Computed values

| crystal | system | functional | remark | E_ads − E_ads(clean surface), positive if weaker [eV] |
|---|---|---|---|---|
| NH₃ on (CH₃)₃CN-precovered Mo(110) (2.9 (CH₃)₃CN/nm²) | lateral cell area: 1.75 nm² | rev-vdW-DF2 | this method missed its lab check on clean surfaces; the clean surface's cell may differ in width | 0.31 |
| CO₂ on Rh(211) with 15.0 preadsorbed O atoms per nm² | lateral cell area: 1.07 nm² | r2SCAN+rVV10//rev-vdW-DF2 | the same calculation in rev-vdW-DF2 missed its lab check on clean surfaces; the surface itself rearranges; the search may have missed a lower arrangement of the layer; the slab's lower magnetic state isn't used; it binds differently on the clean surface | 0.74 |
| atomic H adsorbed on Ni/Si-terminated NiSi(111) precovered with 1.9 (Cp) per nm² | lateral cell area: 1.54 nm² | RPBE//rev-vdW-DF2 | the same calculation in rev-vdW-DF2 missed its lab check on clean surfaces; the clean surface's cell may differ in width | -0.06 |
| CoCp(CO)2 adsorbed on Co/Si-terminated CoSi(100) precovered with 20.5 Co per nm² | 1.56 nm² cell | optB88-vdW//rev-vdW-DF2 | the same calculation in rev-vdW-DF2 missed its lab check on clean surfaces; a pose with a barely broken bond is lower; an adsorbed state may be short-lived; it may split as it lands; it binds differently on the clean surface | -0.83 |
| Ru(tmm) adsorbed on Ru(0001) precovered with 11.8 O per nm² | 1.02 nm² cell, tmm: trimethylenemethane | RPBE//rev-vdW-DF2 | the same calculation in rev-vdW-DF2 missed its lab check on clean surfaces; it binds differently on the clean surface | 0.86 |
| PF₃ adsorbate on the aluminum-terminated (100) face of RuAl already covered by 7.4 additional aluminum atoms per square nanometer | lateral cell area: 1.07 nm² | RPBE//rev-vdW-DF2 | the same calculation in rev-vdW-DF2 missed its lab check on clean surfaces; an adsorbate has partly split; an adsorbed state may be short-lived | 1.20 |
| N2H4 adsorbed on Ir(111) precovered with 1.9 (MeCp) per nm² | 1.61 nm² cell | r2SCAN+rVV10//rev-vdW-DF2 | the same calculation in rev-vdW-DF2 missed its lab check on clean surfaces; the clean surface's cell may differ in width | 0.54 |
| adsorbed SiH₄ on the silicon-terminated (111) surface of C54-phase TiSi₂ already bearing 10.3 chlorine adatoms per square nanometer | lateral cell area: 1.36 nm² | RPBE//rev-vdW-DF2 | the same calculation in rev-vdW-DF2 missed its lab check on clean surfaces; the surface itself rearranges; the layer rearranges into a lower form than its reference; a pose with a barely broken bond is lower; an adsorbed state may be short-lived; the layer has a lower arrangement that the search missed; may include a further rebuilding of the surface | 0.01 |
| SiHCl2 adsorbed on Si-terminated tetragonal MoSi2(112) precovered with 16.9 Si per nm² | 1.24 nm² cell | rev-vdW-DF2 | this method missed its lab check on clean surfaces; the surface itself rearranges; the layer rearranges into a lower form than its reference; an adsorbed state may be short-lived; the layer has a lower arrangement that the search missed | 0.01 |
| Ni(cyclo[CCHCHCHCH]) adsorbed on Al/Ni-terminated NiAl(110) precovered with 1.8 Ni(Cp) per nm² | lateral cell area: 1.64 nm² | optB88-vdW//rev-vdW-DF2 | the same calculation in rev-vdW-DF2 missed its lab check on clean surfaces; the clean surface's cell may differ in width | -0.02 |
| AlI3 adsorbed on Al-terminated θ-CuAl2(001) precovered with 3.8 (Cp) per nm² | lateral cell area: 1.83 nm² | rev-vdW-DF2 | this method missed its lab check on clean surfaces; the surface itself rearranges; an adsorbed state may be short-lived; the search may have missed a lower arrangement of the layer; the clean surface's cell may differ in width; it binds differently on the clean surface | 0.78 |